{"formula": "Ba₂Sc₂O₅", "sg": "Cm", "case": "F_O (4-fold site), 1 out of 20", "xc": "DFT (r2SCAN)", "remark": "doubtful: the cell, or its vacuum, may be too small for this result", "substitution energy [eV]": 0.4}
{"formula": "Y₂CBr₂", "sg": "R-3m", "case": "Ge_C, 1 out of 7", "xc": "DFT (r2SCAN)", "remark": "doubtful: it includes the strain energy of another functional's geometry", "substitution energy [eV]": 0.1}
{"formula": "V3Co", "sg": "Pm-3n", "case": "Ir substituting for V, 1 in 24", "xc": "hybrid DFT (HSE06)", "substitution energy [eV]": -0.7}
{"formula": "Cu₂ZnSiS₄", "sg": "Pc", "case": "Ag_Cu (site 2 of 2), 1 out of 8", "xc": "DFT (r2SCAN)", "substitution energy [eV]": 0.5}
{"formula": "NaHgPO₄", "sg": "Cmcm", "case": "As_O (site 2 of 2), 1 out of 16", "xc": "GAM", "remark": "doubtful: it includes the strain energy of another functional's geometry", "substitution energy [eV]": 4.3}
{"formula": "Mg₄PdAg₂", "sg": "R-3m", "case": "Cd_Ag, 1 out of 8", "xc": "PET-MAD-S 1.6 (machine-learned potential)", "substitution energy [eV]": 0.3}
{"formula": "K2Li3I5", "sg": "C2/m", "case": "Zn substituting for Li (4-fold site), 1 in 9", "xc": "hybrid DFT (HSE06)", "substitution energy [eV]": 3.0}
{"formula": "CeSi₂", "sg": "I4₁/amd", "case": "Ge_Si, 1 out of 20", "xc": "hybrid DFT (HSE06)", "remark": "doubtful: it includes the strain energy of another functional's geometry", "substitution energy [eV]": 0.2}
{"formula": "Hf₂CuAs₄", "sg": "P-4m2", "case": "Ag_Cu, 1 out of 4", "xc": "r2SCAN+rVV10", "remark": "doubtful: it includes the strain energy of another functional's geometry", "substitution energy [eV]": 0.7}
{"formula": "Ag5Al7", "sg": "P2/m", "case": "Si substituting for Al (next to 7 Ag and 5 Al), 1 in 14", "xc": "SevenNet-l3i5 (machine-learned potential)", "substitution energy [eV]": 0.7}
{"formula": "Nb2VMo", "sg": "F-43m", "case": "Hf substituting for V, 1 in 8", "xc": "DFT (LDA)", "remark": "doubtful: it includes the strain energy of another functional's geometry", "substitution energy [eV]": 0.3}
{"formula": "Ni₃V₂O₈", "sg": "Cmce", "case": "Pd_Ni (site 1 of 2), 1 out of 6", "xc": "rMS-RPBEl", "remark": "doubtful: it includes the strain energy of another functional's geometry", "substitution energy [eV]": 2.5}
{"formula": "stibnite Sb2S3", "sg": "Pnma", "case": "C substituting for S (2-fold site), 1 in 24", "xc": "rVV10", "remark": "doubtful", "substitution energy [eV]": 5.0}
{"formula": "AgCNS", "sg": "Pnnm", "case": "Ge_N, 1 out of 8", "xc": "DFT-PBEsol", "substitution energy [eV]": 3.1}
{"formula": "MgY₂Rh₄P₃", "sg": "C222", "case": "Sb_P (8-fold site), 1 out of 9", "xc": "DFT-PBEsol", "remark": "doubtful: it relaxed to a cell whose proportions differ from the given one's by over 8%", "substitution energy [eV]": 0.4}
{"formula": "ordered Ba₀.₅Sr₀.₅Al₂", "sg": "F-43m", "case": "La_Sr, 1 out of 4", "xc": "r2SCAN+SOC", "substitution energy [eV]": -0.8}